Q: What does DFT (r2SCAN) give for TiCo$_3$B in P4/mbm, No. 127?
A: The D$_{calc}$ is 7.52 g/cm³, the energy relative to the most stable decomposition products is 37 meV per atom, the cohesive energy is 5.39 eV/atom and the D(E$_F$) is 0.56 per eV per atom.

Task: estimate the r2SCAN+rVV10 result for Cr$_2$SiBi in P4/nmm, No. 129.
Answer: D$_{calc}$ 7.96 g/cm³, energy relative to the most stable decomposition products 248 meV per atom, cohesive energy 3.63 eV/atom and D(E$_F$) 0.54 per eV per atom

Q: What does DFT (r2SCAN) give for Cs$_2$KAs in F$\bar{4}$3m, No. 216?
A: The D$_{calc}$ is 3.97 g/cm³, the energy relative to the most stable decomposition products is 41 meV per atom and the cohesive energy is 1.68 eV/atom.

Q: What does DFT (r2SCAN) give for Zn$_3$ScN$_3$ in R$\bar{3}$m, No. 166?
A: The D$_{calc}$ is 5.86 g/cm³, the energy relative to the most stable decomposition products is 10 meV per atom and the cohesive energy is 3.89 eV/atom.

Q: What does DFT (r2SCAN) give for Y$_2$CoVN$_4$ in P2$_1$/c, No. 14?
A: The D$_{calc}$ is 6.13 g/cm³, the energy relative to the most stable decomposition products is 70 meV per atom, the cohesive energy is 5.86 eV/atom and the D(E$_F$) is 0.04 per eV per atom.

Q: What does r2SCAN+rVV10 give for Fe2Ni2PdAs4 in P21/m?
A: The D$_{calc}$ is 8.39 g/cm³, the energy relative to the most stable decomposition products is 102 meV per atom, the cohesive energy is 4.20 eV/atom and the D(E$_F$) is 0.47 per eV per atom.

Task: estimate the DFT (r2SCAN) result for BaGa2MoS6 in Pc.
Answer: D$_{calc}$ 3.70 g/cm³, energy relative to the most stable decomposition products 54 meV per atom and cohesive energy 4.33 eV/atom

Task: estimate the DFT (r2SCAN) result for Nb$_2$V$_5$Cu$_3$ in P4/mmm, No. 123.
Answer: D$_{calc}$ 7.37 g/cm³, energy relative to the most stable decomposition products 91 meV per atom, cohesive energy 4.74 eV/atom and D(E$_F$) 0.78 per eV per atom

Task: estimate the optB86b-vdW result for As2TeS2 in C2/c.
Answer: D$_{calc}$ 4.39 g/cm³

Task: estimate the DFT (r2SCAN) result for Ni2TaSi in Cmcm.
Answer: D$_{calc}$ 10.77 g/cm³, energy relative to the most stable decomposition products 100 meV per atom, cohesive energy 6.01 eV/atom and D(E$_F$) 0.61 per eV per atom

Q: What does DFT (r2SCAN) give for CsTi$_3$Te$_3$ in P6$_3$/m, No. 176?
A: The D$_{calc}$ is 4.87 g/cm³, the energy relative to the most stable decomposition products is -38 meV per atom, the cohesive energy is 4.02 eV/atom and the D(E$_F$) is 0.31 per eV per atom.

Q: What does DFT (r2SCAN) give for CaAgSe2 in R3m?
A: The D$_{calc}$ is 5.16 g/cm³, the energy relative to the most stable decomposition products is 25 meV per atom, the cohesive energy is 3.69 eV/atom and the D(E$_F$) is 0.14 per eV per atom.

Task: estimate the r2SCAN+rVV10 result for Hf4S5 in Cm.
Answer: D$_{calc}$ 8.78 g/cm³, energy relative to the most stable decomposition products 68 meV per atom, cohesive energy 6.38 eV/atom and D(E$_F$) 0.22 per eV per atom

Task: estimate the DFT (r2SCAN) result for BC$_6$N in R3m, No. 160.
Answer: D$_{calc}$ 3.51 g/cm³, energy relative to the most stable decomposition products 214 meV per atom and cohesive energy 7.21 eV/atom

Q: What does DFT (r2SCAN) give for NaAg$_5$In$_2$Ge$_2$O$_{10}$ in C2/m, No. 12?
A: The D$_{calc}$ is 6.90 g/cm³ and the cohesive energy is 4.05 eV/atom.

Q: What does r2SCAN+rVV10 give for MgSn$_{18}$S$_{41}$ in P1, No. 1?
A: The D$_{calc}$ is 3.76 g/cm³, the energy relative to the most stable decomposition products is 52 meV per atom and the cohesive energy is 3.65 eV/atom.